Calculated properties

The N$_\text{i}$ defect in baddeleyite (ZrO$_{2}$) (total magnetization (μB): 1 for q = -2, 0 for q = -3) was studied in DD-r²SCAN (remark: one charge is never the lowest (negative U); the host also self-traps holes; such values missed their lab check), where its classical (Franck-Condon) emission energy for radiative hole capture at charge -3 equals 1.54 eV and its vertical photoionization energy for hole emission from charge state -2 equals 5.10 eV.
S$_\text{O}$–V$_\text{O}$ in baddeleyite-type HfO$_{2}$ (first O site 3-coordinate by Hf, mean 2.08 Å, second O site 3-coordinate by Hf, mean 2.08 Å, spin-only moments 0 μB (charge 0) and 1 μB (charge -1), charge 0 in a higher-lying local minimum) was studied in DD-r²SCAN (remark: one charge is never the lowest (negative U); the host also self-traps holes; such values missed their lab check), where its classical (Franck-Condon) emission energy for radiative hole capture at charge -1 equals 4.89 eV.